Computed values

Crystal, System, Theory, Remark, ¹⁷O quadrupolar coupling constant C_Q [MHz], Electric field gradient asymmetry parameter
a-InGaZnO4, "O atom (bonded to 1 In, 1 Ga and 1 Zn; 2.71 Å from the defect) at an O vacancy holding two H (charge 0; as two H on metals; the missing O was bonded to 1 In, 1 Ga and 1 Zn; nearest metals Ga at 1.9 Å, Zn at 2.3 Å, In at 2.5 Å, Ga at 2.8 Å and Ga at 3.1 Å)", r2SCAN, such values missed their lab check; a learned potential made the glass; includes a lasting rearrangement of the glass, 5.95, 0.62